{"compound": "GaEt3 adsorbed on bare bixbyite In2O3(111)", "system": "molecularly adsorbed at 0.56 per nm²", "method": "RPBE-D3//r²SCAN+rVV10", "remark": "not checked against measurements", "E_slab+ads − E_slab − E_ads,free [eV]": -1.19}
{"compound": "SiCl(CH3)3 on the (110) surface of tungsten", "method": "optB88-vdW//rev-vdW-DF2", "remark": "the same calculation in rev-vdW-DF2 missed its lab check", "chemisorption or physisorption energy (negative if bound) [eV]": -0.74, "ΔE_form (ref. CH4(g), SiH4(g), HCl(g), H2(g)) [eV]": -1.12}
{"compound": "enol-Hacac/Co(0001) (clean surface)", "system": "molecularly adsorbed at 1.19 per nm²", "method": "r²SCAN+rVV10", "remark": "this method missed its lab check", "E_slab+ads − E_slab − E_ads,free [eV]": -1.37}
{"compound": "NH3 on the Si(100)-(2×1):F surface, one F on every dimer atom", "system": "molecularly adsorbed at 0.85 per nm²", "method": "CCSD(T)-corrected RPA+rSE//r²SCAN+rVV10", "remark": "not checked against measurements", "E_slab+ads − E_slab − E_ads,free [eV]": -0.53}